Simulation summary

When a Va_P⁰ center (site 1 of 2) in Al₃N₂P [Cm] (36-site supercell, all Δμ = 0 relative to the elemental phases) is calculated with DFT-PBEsol, the ΔE_f is 1.63 eV. We ran SCAN+rVV10 on the (110) surface plane of Y-Ag compound YAg₈ [I4/mmm] (12.4 Å thick layer) and found that its E_vac − E_F is 4.20 eV. When the (001) surface plane of Ba-Ca-Sn compound BaCaSn [Pnma] (19.1 Å thick layer) is calculated with HSE03, the electron affinity χ is 1.92 eV. We ran DFT-r2SCAN on a W_Ta center (14-fold site) in Ta-Cu compound Ta₃Cu₂ [I4/mmm] (with 6.67% tungsten) and found that its cell length a is 3.257 Å, its lattice parameter c is 14.58 Å, its ⟨d⟩ from the doped site to its 14 NNs is 2.952 Å and its relative change in mean atomic volume is -0.657 %. We ran HISS on Ba2Al7Ge [P-4m2] and found that its density of states N(E) averaged over approximately E_F ± 0.4 eV is 0.213 states/eV per atom. When ordered Ni₃Cu₂Al₀.₅Ga₀.₅ [C2/m] is calculated with SevenNet-l3i5 (machine-learned potential), the bulk elastic modulus is 164 GPa. When Sr3Zn6Ga3Pb2Ge [Fmm2] is calculated with DFT (LDA), the density of states N(E) averaged over approximately E_F ± 0.4 eV is 0.274 states/eV per atom. When a Cd_Ag center in NaAgC₂N₂ [R-3m] (substituted fraction x = 1/4) is calculated with MN15-L (remark: doubtful), the total spin magnetic moment of the cell is 1 Bohr magnetons. We ran DFT-r2SCAN on the (100) surface plane of Ta-Co compound Ta₄Co₅ [I4/mmm] (16.0 Å thick layer) and found that its calculated band gap is 0.00 eV. We ran MACE-MPA-0 (machine-learned potential) on Ba₂Ir₂S₃O [Pm] (remark: doubtful: the cell and its end members may not have kept one structure) and found that its BaIrO₂–BaIrS₂ mixing energy (Cmcm endmembers as reference) is 36.24 meV/atom. We ran DFT (LDA) on ordered Cd₀.₅Hg₀.₅Te(001) surface [Pnma] (12.1 Å thick layer) (remark: doubtful: it includes the strain energy of another functional's geometry) and found that its E_surf is 0.36 J/m². We ran DFT-HSE06 on Sc substituting for Ti (8-fold site) in Cs4Ti3S14 [C2/c] (1 in 6) and found that its calculated widest band gap in the vicinity of the Fermi level is 2.165 eV and its calculated gap between the highest occupied and lowest unoccupied levels is 0.000 eV. We ran BEEF-vdW on the (11-20) surface plane of Ba-Sr-Ni compound Ba₆Sr₈Ni [R-3] (11.3 Å thick layer) (remark: doubtful: it includes the strain energy of another functional's geometry) and found that its E_surf is 0.38 J/m². When a slab model of the (100) surface of YCo₂BGe (roughly 7 angstroms thick, using the ordered phase's crystallographic axes, outermost cobalt atoms replaced by nickel) is calculated with DFT-PBEsol, the mean nearest-neighbor separation is 2.165 Å, the vertical distance between the top and bottom atoms is 5.825 Å and the separation between a replacement atom and the closest atom in the rest of the thin film is 2.043 Å. We ran BEEF-vdW on the (100) surface plane of Ba-Ag-Sn compound BaAgSn [P4/nmm] (9.7 Å thick layer) (remark: doubtful: it includes the strain energy of another functional's geometry) and found that its E_surf is 0.55 J/m². We ran DFT-PBEsol on a Cr_Ga center in cubic gallium mononitride (with 6.25% chromium) and found that its total spin magnetic moment of the cell is 2.926 Bohr magnetons and its max. atomic spin moment m_s is 2.216 Bohr magnetons. We ran DFT-PBEsol on the strontium copper arsenide SrCu₂As₂ [P4/nmm] and found that its volume is 18.1 Å3/atom. When the (11-20) surface plane of rubidium potassium beryllium arsenide Rb₂K₂BeAs₂ [R-3m] (5.7 Å thick layer) is calculated with DFT-HSE06, the ionization potential is 2.13 eV. We ran PET-OMat-S (machine-learned potential) on In₂GaB₇N₁₀ [P1] and found that its volume is 8.0 Å3/atom. We ran DFT-PBEsol on the (110) surface plane of Cr-Mn-Co compound CrMn₂Co [P4/mmm] (6.0 Å thick layer) (remark: doubtful) and found that its E_vac − E_F is 4.88 eV. When the (100) surface plane of zirconium titanium germanide Zr₂Ti₃Ge₄ [P2₁/c] (13.0 Å thick layer) is calculated with DFT (LDA), the density of states N(E) averaged over approximately E_F ± 0.2 eV is 0.774 states/eV per atom. When the (100) surface plane of rubidium barium bromide RbBaBr₃ [Pmmn] (4.9 Å thick layer) is calculated with vdW-DF3-opt2 (remark: doubtful: it includes the strain energy of another functional's geometry), the E_surf is 0.27 J/m². We ran DFT-HSE06 on the (110) surface plane of Ti-Rh-Pd compound Ti₄RhPd [P4/mmm] (8.6 Å thick layer) and found that its E_vac − E_F is 4.14 eV. When the (10-10) surface plane of Mg-Y-Pd-Cu compound Mg₃Y₃PdCu₂ [P-62m] (6.4 Å thick layer) is calculated with DFT-PBEsol, the calculated band gap is 0.00 eV. When a Ga_Zn center in zinc indium selenide (ZnIn₂Se₄) [I4₁/amd] (substituted fraction x = 1/4) is calculated with DFT-r2SCAN, the cell length a is 7.930 Å, the lattice parameter c is 11.19 Å, the ⟨d⟩ from the doped site to its 4 NNs is 2.499 Å and the relative change in mean atomic volume is 0.966 %. We ran PET-OMAD-S (machine-learned potential) on the Zr-Ga compound Zr₃Ga₅ [Cmcm] and found that its formation energy from the elements is -0.67 eV/atom. When ZnCrPO₅ [P-1] is calculated with MS-B86bl, the max. atomic spin moment m_s is 2.783 Bohr magnetons. We ran DFT-HSE06 on orthorhombic yttrium nickelate perovskite(001) surface (7.7 Å thick layer) and found that its ionization potential is 6.78 eV. We ran SOGGA on a B_C center in vanadium aluminum carbide V₃AlC₂ [P6₃/mmc] (substituted fraction x = 1/16) and found that its substitution energy is 0.44 eV. When the (001) surface plane of Nb-Mo-Rh compound Nb₆Mo₅Rh [Immm] (20.3 Å thick layer) is calculated with DFT-PBEsol, the E_surf is 3.04 J/m². We ran optB86b-vdW on Ag substituting for Pt in Pt2PdSi4 [R-3m] (1 in 8) (remark: doubtful: it includes the strain energy of another functional's geometry) and found that its substitution energy is 2.55 eV. When ordered In₀.₈Al₀.₂P₀.₂As₀.₈ [I-4m2] is calculated with DFT-PBEsol, the volume is 26.4 Å3/atom.